- MnCN2 (space group R-3m), Ge substituting for N, 1 in 16: HSE06 (remark: doubtful: it includes the strain energy of another functional's geometry) substitution energy 5.37 eV
- CoNi3Al3 (space group Imm2), (010) surface, 8.8 Å film: r2SCAN electronic density of states near the Fermi level (within about 0.2 eV) 0.607 states/eV per atom, electron spin polarization in an energy window around EF -23.51 %, highest spin moment of any atom 1.867 Bohr magnetons
- HfNi7As2 (space group I4/mmm, tetragonal), neutral point defect V_{Hf}, 50-atom supercell, referenced to the pure elements: optB86b-vdW (remark: doubtful: it includes the strain energy of another functional's geometry) E_f 3.82 eV
- silicon pyrophosphate (space group P2_1/c, monoclinic), point defect In_{Si}, sublattice concentration 1/4: BLYP net spin magnetisation per cell 0.998 Bohr magnetons, highest spin moment of any atom 0.115 Bohr magnetons
- KZnB3O6 (space group P-1, triclinic), neutral point defect Zn_{i}, 44-atom supercell, referenced to the pure elements: r²SCAN+D4 E_f 2.52 eV
- Nb6Mo5Rh (space group C2/m, monoclinic), neutral point defect V_{Mo} (site 3 of 3), 24-atom supercell: HSE06 electronic density of states near the Fermi level (within about 0.4 eV) 0.536 states/eV per atom
- YFe6Si6 (space group P6/mmm, hexagonal): PET-OMat-S (machine-learned potential) elastic stiffness coefficient c44 93.90 GPa, Hill-averaged Poisson ratio 0.275, vL (polycrystal) 6.897 km s⁻¹, S-wave velocity of the polycrystalline material 3.842 km s⁻¹, Debye temperature from elastic constants 546.3 K
- NiAs-type PtSn (space group P6_3/mmc, hexagonal), point defect Na_{Sn}, sublattice concentration 1/16: HSE06 substitution energy 1.11 eV